Computed values

Within r2SCAN, V_Cs× in CsCrTe2 [R3m] (28-atom cell) is found to have a total spin moment per cell of 20 μ_B and a highest spin moment of any atom of 3.425 μ_B. V_Zn× (site 4 of 4) in Mg2Zn4S3Se3 [Cm] (24-atom cell) was studied in AM05, where its total spin moment per cell equals 0.004 μ_B and its highest spin moment of any atom equals 0.000 μ_B. V_F× in NiRhF6 [R-3] (32-atom cell) was studied in OFR2, where its total spin moment per cell equals 11 μ_B and its highest spin moment of any atom equals 1.739 μ_B. Within r2SCAN, Nb2Si25C27 [R3m] (far pair) (remark: doubtful: the moment doesn't fit the electron count, so bands are partly filled on this k-mesh) is found to have a total spin moment per cell of 0.822 μ_B and a highest spin moment of any atom of 0.221 μ_B. Within rVV10, a neutral Se vacancy (site 2 of 4) in Mo4SSe4Te3 [Cm] (24-atom cell) (remark: doubtful) is found to have a total spin moment per cell of 0.123 μ_B and a highest spin moment of any atom of 0.068 μ_B. Hf_Cu in wurtzite-stannite Cu2CdSiS4 (1 in 8) was studied in r2SCAN, where its total spin moment per cell equals 1 μ_B and its highest spin moment of any atom equals 0.390 μ_B. Ir_Ag in AgCu2PS4 [Pmn21] (1 in 4) was studied in TASK, where its total spin moment per cell equals 2.005 μ_B and its highest spin moment of any atom equals 1.122 μ_B. Bi_Se (next to 4 Zn) in Cd2Zn2SSe3 [P3m1] (1 in 12) was studied in r2SCAN+D3(BJ) (remark: doubtful: the moment doesn't fit the electron count, so bands are partly filled on this k-mesh), where its total spin moment per cell equals 0.778 μ_B and its highest spin moment of any atom equals 0.191 μ_B.